* H at an interstitial site in low-density amorphous InGaZnO4, ρ = 4.75 g cm⁻³, 168-atom supercell, sample 7, E_F at the CBM, referenced to ½H2: HSE06 (relaxed in HSE06) (remark: a learned potential made the glass; the activation energy is too high, to judge by measurements) formation energy of the most stable site plus percolation barrier for migration, charge +1 0.38 eV
* interstitial H in amorphous Ga-Zn oxide (Ga:Zn = 1:2), 156-atom sample no. 5, Fermi level at the conduction band minimum, against ½H2: HISS (remark: a learned potential made the glass; the activation energy is too high, to judge by measurements) formation energy of the most stable site plus percolation barrier for migration, charge +1 1.17 eV
* a-In-W-O (In:W = 14:1) containing an H_i defect, mean over samples, Fermi level at the conduction band minimum, against ½H2: HSE06 (relaxed in HSE06) (remark: a learned potential made the glass; the activation energy is too high, to judge by measurements on In-Ga-Zn oxides) formation energy of the most stable site plus percolation barrier for migration, charge +1 -0.11 eV
* hydrogen interstitial (H_i) in a-In-Ga-Zn-O with In:Ga:Zn = 1:3:6, 154-atom supercell, sample 1, E_F at the CBM, referenced to ½H2: r2SCAN meta-GGA (remark: a learned potential made the glass; the activation energy is too high, to judge by measurements) formation energy of the most stable site plus percolation barrier for migration, charge +1 0.11 eV